1. CO on pristine β-Mo2N-type tetragonal W2N(001), undissociated, 0.68 molecules/nm²: RPBE (remark: the same calculation in r2SCAN+rVV10 missed its lab check; the surface is metastable, as it has a lower form) adsorption energy (negative if bound) -1.67 eV
2. single tungsten atom on the (110) face of niobium: transition-state theory on r²SCAN+rVV10 (remark: this method missed its lab check on barriers) rate per path of hopping in the easiest direction (25 °C) 540 s⁻¹, rate per path of hopping in the easiest direction (100 °C) 42000 s⁻¹, rate per path of hopping in the easiest direction (250 °C) 6.2e+06 s⁻¹, rate per path of hopping in the easiest direction (400 °C) 9.8e+07 s⁻¹
3. amorphous Ga2O3, metal with a share of the trapped electrons at interstitial H (charge -1; with two electrons trapped on metals): HSE06 ΔSCF on r²SCAN geometries (remark: not checked against measurements; a learned potential made the glass; some sites may ionize in a larger cell; most sites include a lasting rearrangement of the glass) scatter (1σ) of the core-level Ga 2p binding-energy shift (over 60 sites where that is Ga) 0.36 eV
4. amorphous GaZnO_x (Ga/Zn = 1/2), O atom (bonded to 1 Ga and 3 Zn; 2.71 Å from the defect) at an O vacancy holding one H (charge -1; as H on metal; the missing O was bonded to 1 Ga and 3 Zn; nearest metals Zn at 1.8 Å, Zn at 1.9 Å, Zn at 1.9 Å, Ga at 2.3 Å and Zn at 3.2 Å): r2SCAN meta-GGA (remark: not checked against measurements; a learned potential made the glass; metals trap two of the electrons, and in HSE06 such forms are almost never as stable as charge +1; without the cell's charged background, about 0.2 eV higher per unit of positive charge; with the core hole its sign may differ) initial-state O 1s binding-energy shift (relative to its element's mean in the defect-free film) 0.02 eV, initial-state O 1s binding-energy shift (relative to the same atom without the defect) -0.16 eV
5. monoclinic zirconium(IV) oxide (space group P2_1/c, monoclinic), Ga-N pair (Ga_Zr–N_O), charge -1, spin 1/2, on the O site with 3 Zr at a mean 2.09 Å, about C1 symmetry, nucleus: Ga with 5 O at 1.93 to 2.16 Å and 1 N at 1.98 Å, part of the defect, 1.98 Å from the atom with the most spin: HSE06 hybrid DFT (remark: this charge is never the stable one; the isotropic part lacks core polarization) isotropic ⁶⁹Ga hyperfine coupling a -153 MHz, axial ⁶⁹Ga hyperfine coupling b (A∥ = a + 2b) 1.88 MHz
6. (001)-oriented silicon with a clean 2×1 surface, reaction SiH3Cl(g) → SiH2Cl* + H* (dissociative adsorption) at facing atoms of two dimer rows (bare Si and bare Si), cell area 2.36 nm²: HSE06-D3(BJ)//r²SCAN+rVV10 (remark: not checked against measurements) adsorption energy before reaction (negative if bound) -0.67 eV
7. amorphous SiO2 with 4.1 F per nm², O atom (bonded to C and Hf, and to Si of the surface) of intact adsorbed Hf(OMe)4, coverage 0.69 per nm²: r²SCAN ΔSCF on r²SCAN+rVV10 geometries (remark: not checked against measurements; one small patch, and a learned potential made the glass; the surface is metastable, as it has a lower form; at best metastable, as a reacted form is lower) core-level O 1s binding-energy shift (relative to O bonded to C and Hf in gaseous Hf(OMe)4) 2.13 eV, initial-state part of the O 1s shift (relative to O bonded to C and Hf in gaseous Hf(OMe)4) 2.63 eV, final-state (screening) part of the O 1s shift (relative to O bonded to C and Hf in gaseous Hf(OMe)4) -0.50 eV
8. HfC (space group Fm-3m), Ag migration by the vacancy mechanism, on C's site, paired with a vacancy of C: r2SCAN meta-GGA Bader charge of Ag (at the transition state) -0.79 e, magnetic moment of Ag (at the transition state) 0 μB, relaxation volume (at the transition state) 21.8 Å³, shortest Ag-C distance (at the transition state) 2.28 Å, shortest Ag-Hf distance (at the transition state) 2.54 Å
9. aqueous scission of the germanium–silicon bond in GeH2(OH)-SiH3 (a molecular model for SiGe) by HF in the presence of H3O⁺, with 3 extra waters treated explicitly, 1 mol L⁻¹ preassembled etchant, direct pathway involving no adduct: ωB97M-V/C-PCM//B3LYP-D4 (remark: this method missed its lab check; ωB97M-V's barriers for Ge and SiGe are far above those from measured etch rates) Gibbs energy barrier at 25 °C (largest rise from the reactants or any minimum reached first) 190.7 kJ/mol, log10 of the Eyring rate per bond in s⁻¹ (25 °C, 1 mol/L of preassociated etchant) -20.6
10. cubic yttrium sesquioxide, Si atom occupying an Y lattice site (Si_Y), Y site with 6 O ligands, mean bond length 2.28 Å, net spin moment 1 μB when the charge is 0 and 0 μB when it is -1, metastable geometry at charge 0: HISS (remark: it has rearranged away from the named sites; one charge is never the lowest (negative U); such barriers missed their lab check, and real ones can be far lower) classical capture barrier from the configuration-coordinate curves (electron capture at charge 0) 0.03 eV, Marcus capture barrier (electron capture at charge 0) 0.03 eV
11. rutile GeO2 (space group P42/mnm), Ag on Ge's site, net spin 1 μB at charge 0 and 2 μB at charge -1: r2SCAN meta-GGA (remark: such energies were too low in their lab check) vertical emission energy if radiative (electron capture at charge 0) 0.79 eV, vertical photoionization energy (electron release from charge -1) 2.37 eV, vertical emission energy if radiative (hole capture at charge -1) 0.14 eV, vertical photoionization energy (hole release from charge 0) 1.71 eV
12. (100)-oriented TiN with 5.6 × 10¹⁴ oxygen atoms/cm² added to its bare surface, recoil ejection of TiO2 from the surface, outward-normal kick to the whole TiO2 group incl. shared ligands, 2 Ti-N and 2 O-Ti bonds to the surface, Ti 1.04 Å below the highest atom, 0.71 nm² cell, 0 K, one trajectory, 16.89 eV recoil: r²SCAN molecular dynamics gain in potential energy (at 92.36 fs) 11.94 eV, gain in potential energy (at 117.52 fs) 13.37 eV